First-principles data

| compound | space group | theory | result |
|---|---|---|---|
| Pd4AuAl | Cmmm | r2SCAN | unscreened plasma frequency 5.17 eV; Fermi velocity v_F (rms) 6.88 ×10⁵ m/s; product of electrical resistivity ρ and carrier mean free path λ 13.5 ×10⁻¹⁶ Ω m²; lowest Drude plasma frequency 4.40 eV; ω_p,max 5.63 eV; ρ × λ (best axis) 11.1 ×10⁻¹⁶ Ω m² |
| Li6Sb2S7 | C2/m | r2SCAN | shortest Sb–S bond length 2.48 Å; shortest Li–S bond length 2.51 Å |